Computed values

[DFT (PBEsol)] (0001) hcp Cu surface, slab thickness = 8.2 Å: surface energy σ = 1.60 J m-2; vs experimental value: Cu (phase not stated): mean surface energy 1.72 J/m² (at the melting point)
[DFT (PBEsol)] Ni3Sn in P63/mmc, (0001) surface, 6.4 Å film (remark: doubtful: it includes the strain energy of another functional's geometry): surface energy σ = 1.73 J m-2
[WC] (100) tetragonal LaVO₄ surface in I4₁/amd, slab thickness = 7.5 Å: surface energy σ = 0.48 J m-2
[EAM (force field)] (110) Fe₂CoNi surface in Pmmm, slab thickness = 7.9 Å: surface energy σ = 1.59 J m-2
[DFT (PBE)] B2 CoFe in Pm-3m, (110) surface, 6.0 Å film: surface energy σ = 2.33 J m-2
[r2SCAN meta-GGA] (010) HfTiN surface in Cmmm, slab thickness = 11.2 Å (remark: doubtful: it includes the strain energy of another functional's geometry): surface energy σ = 2.83 J m-2
[PET-OMat-S (machine-learned potential)] (010) CoAuInBi surface in Pmn2₁, slab thickness = 21.3 Å: surface energy σ = 0.64 J m-2
[DFT (PBE)] (100) tetragonal rutile VO₂ surface, slab thickness = 11.3 Å (remark: doubtful: it includes the strain energy of another functional's geometry): surface energy σ = 0.57 J m-2